DFT results

We ran r²SCAN+rVV10 on NaInSeS (I2$_{1}$2$_{1}$2$_{1}$, No. 24) and found that its avg. Bader charge (Na) is 0.86 e, its avg. Bader charge (In) is 1.26 e, its avg. Bader charge (Se) is -1.01 e and its avg. Bader charge (S) is -1.11 e.